Calculations on a surface Ti atom (bonded to 5 N, and to Cl of the adsorbate; 0.1 Å below the adsorbate-free surface's top heavy atom; one of 3 alike) beside the adsorbed product of the step ZrCl4 → ZrCl3* + Cl* on clean TiN(100) (surface coverage 0.86 nm⁻²) with RPBE ΔSCF on r2SCAN+rVV10 geometries (remark: its lab check passed, but had no case like this; its calibration, in a metal, may not carry over; the product may have lower forms) yield a core-level Ti 2p3/2 binding energy (from the Fermi level, calibrated to one measured line) of 454.80 eV.

With r2SCAN ΔSCF on r2SCAN+rVV10 geometries, we obtain for a surface Ti atom (bonded to H and 9 Ti; level with the adsorbate-free surface's top heavy atom; one of 2 alike) beside the adsorbed product of the step N2H4 → NHNH2* + H* (N2H4 dissociates at a bond to H) on uncovered (0001) face of titanium (surface coverage 0.84 nm⁻²) (remark: its lab check passed, but had no case like this; the product may have lower forms) a core-level Ti 2p3/2 binding energy (from the Fermi level, calibrated to one measured line) of 453.70 eV, a core-level Ti 2p3/2 binding-energy shift (relative to the substrate's own line) of -0.02 eV, an initial-state part of the Ti 2p3/2 shift (relative to the substrate's own line) of 0.12 eV and a final-state (screening) part of the Ti 2p3/2 shift (relative to the substrate's own line) of -0.14 eV.